Computed values

| Compound | Case | Theory | Remark | Result |
|---|---|---|---|---|
| amorphous SiOₓ with x = 1.75 (modelled as Si40O70) | reaction Si-Si + HBr → Si-Br + H-Si of one molecule with one Si-Si bond, at one 2.32 Å bond picked for a low transition state, with the attacked Si bonded to 3 O and 1 Si, and the leaving Si to 3 O and 1 Si at angles of 104°, 114° and 115° to the bond | r²SCAN+rVV10 | this method missed its lab check on reaction energies; the glass is a bond-switching model; other bonds change too | product-state energy with the free molecule plus empty glass as the zero of energy (negative = more stable) 0.11 eV |
| hydroxylated monoclinic ZrO2(-111), with 2.3 terminal OH, 2.3 bridging OH and 2.3 H2O per nm² | etch step *Zr + *OH + HI(g) → *Zr-I + H2O(g) (HI turning OH into H2O), 1.33 nm² cell | r²SCAN+rVV10 | not checked against measurements | reaction energy from separated reactants to separated products -0.52 eV; energy of the adsorbed products relative to the separated reactants -1.71 eV; E_des of the gaseous product 1.19 eV |
| bond-breaking step CH2OH* → CH2* + OH* on the Mo/Si-terminated (110) slab of tetragonal MoSi2 | - | RPBE//rev-vdW-DF2 | not checked against measurements | reaction energy relative to isolated adsorbed species, without coadsorbate interactions -1.11 eV |
| a-Si3N4 surface model with 4.3 NH2 sites and 4.3 NH sites per nm² | etch step (*N)2(*NH)Si(NH2) + HF(g) + NH3(g) → (*N)(*NH)SiF(NH2) + *NH + NH3(g) (HF breaking the Si-N back bond (to *N), with NH3 as the proton's relay), four-coordinate Si site, Si-N = 1.71/1.71/1.81/1.85 Å in the initial state, 1.81 Å bond dissociates, 1.16 nm² periodic cell | rev-vdW-DF2//r²SCAN+rVV10 | not checked against measurements; one patch of a glass that a learned potential made; one site of one small amorphous model; the surface is metastable, as it has a lower form | reaction energy from separated reactants to separated products at the most favorable site found -1.97 eV |
| dimer-reconstructed diamond(100)-(2×1) capped with one H per dimer atom | etch step (*C)CH3 → *CH + CH2(g) (CH2 leaving; once the site has reacted with 2 H2), in-plane cell area of 1.01 nm² | rev-vdW-DF2//r²SCAN+rVV10 | r2SCAN+rVV10 missed its lab check on desorption; may include the relief of strain in an etched pit | ΔE for the reaction giving separated products 2.62 eV |
| reaction AlH2(iPr-amd)* → AlH(iPr-amd)* + H* on Al-terminated Ni2Al3(10-11) | iPr-amd: N,N'-diisopropylacetamidinate | r²SCAN+rVV10//rev-vdW-DF2 | this method puts whole depositions too far uphill | reaction energy relative to isolated adsorbed species, without coadsorbate interactions -0.49 eV |
| elementary step SiH2Cl2* → SiHCl2* + H* on CoSi(100) (Co/Si termination, Cl precoverage 8.5 nm⁻²) | A = 1.17 nm² | r²SCAN+rVV10//rev-vdW-DF2 | not checked against measurements; the surface itself rearranges; it may split as it lands; the energy of spin polarization is rev-vdW-DF2's; the slab's lower magnetic state isn't used | reaction energy relative to isolated adsorbed species, without coadsorbate interactions 0.79 eV |
| Si0.5Ge0.5(100)-(2×1), with one H on each dimer atom | etch step (*Ge)GeH3 + *Ge-H → *Ge + *Ge + GeH4(g) (GeH4 leaving, with a neighbour's H; once the site has reacted with 2 H2), 1.22 nm² cell | RPBE//r²SCAN+rVV10 | r2SCAN+rVV10 missed its lab check on desorption; may include the relief of strain in an etched pit; one random arrangement of the alloy | ΔE for the reaction giving separated products 0.37 eV; E_des of the gaseous product -0.19 eV |